[DFT-r2SCAN] Sb on the Si site at the tetragonal MoSi2(110)/TiN(001) coincidence interface, one impurity atom per 1.06 nm², near-coincidence match of 6:12 surface cells, in-plane rotation 1.7°, misfit accommodated by straining TiN 2.7% and -3.8% (remark: not checked against measurements; an idealized interface, with no sites tried inside the TiN): solute energy on the TiN fracture surface minus that on a substitutional site in bulk MoSi2 = -0.95 eV
[DFT-r2SCAN] substitutional Sb on an Si site at the coincidence interface between tetragonal MoSi2(110) and O-terminated α-quartz SiO2(0001), one impurity atom per 1.59 nm², near-coincidence match of 9:7 surface cells, in-plane rotation 19°, misfit accommodated by straining SiO2 4.4% and 4% (remark: not checked against measurements; an idealized interface, with no sites tried inside the SiO2; the partner has distorted; the conductor would break within itself first; the fracture surfaces are metastable; the bare oxygen-rich face may have a lower form): ΔE_FS of a substitutional solute, bulk MoSi2 site to MoSi2 fracture surface (negative if bound) = -3.61 eV